Computed values

Task: estimate the r2SCAN+rVV10 result for ZnIBr2 (P1, no. 1).
Answer: hole effective mass m_h* at 22° from the (100) normal 1.4 m_0, hole mass 10° off [01−1] 2.0 m_0 and hole mass 13° off [111] 28 m_0

Q: What does r²SCAN give for KF4 (P4/mbm, no. 127)?
A: The basal-plane hole effective mass is 5.5 m_0 and the hole effective mass along the c axis is 26 m_0.

Task: estimate the r2SCAN+rVV10 result for BaSeHI (C2/m, no. 12).
Answer: effective mass of holes in the b direction 1.9 m_0, hole effective mass at 3° from the normal to the ab plane 8.0 m_0 and hole eff. mass (3° from a) 11 m_0

Task: estimate the r2SCAN+U+rVV10 result for MnNa2RbBr6 (P1, no. 1).
Answer: hole mass 21° off [01−1] 3.2 m_0, hole mass 12° off [1−10] 7.9 m_0 and hole mass 7° off [111] 28 m_0

Task: estimate the r2SCAN+rVV10 result for C34H26F2N10O4Pd (P-1, no. 2).
Answer: hole mass 9° off [110] 1.9 m_0, hole mass 20° off [1−10] 4.5 m_0 and hole effective mass at 15° from the normal to the ab plane 12 m_0

Q: What does r²SCAN give for ZrCrAgS4 (Cm, no. 8)?
A: The hole effective mass at 13° from the normal to the ab plane is 0.35 m_0, the effective mass of holes in the b direction is 1.3 m_0 and the hole eff. mass (13° from a) is 1.9 m_0.

Task: estimate the r²SCAN result for Dy3SbO3 (C2/m, no. 12).
Answer: effective mass of holes in the b direction 0.11 m_0, hole mass 7° off [101] 2.3 m_0 and hole effective mass along [10−1] 6.5 m_0

Task: estimate the r²SCAN result for IrCdTeO6 (P-31c, no. 163).
Answer: basal-plane hole effective mass 1.8 m_0 and hole effective mass along the c axis 10 m_0